| Crystal | Symmetry | Case | Theory | Energy difference ΔE with respect to the unstrained lattice [meV atom⁻¹] | Mean in-plane stress σ∥ (positive = tensile) [GPa] |
|---|---|---|---|---|---|
| ZrSiO4 | I41/amd | +1.5% biaxial strain in the (100) plane | PET-OMAD-S (machine-learned potential) | 7.484 | 7.098 |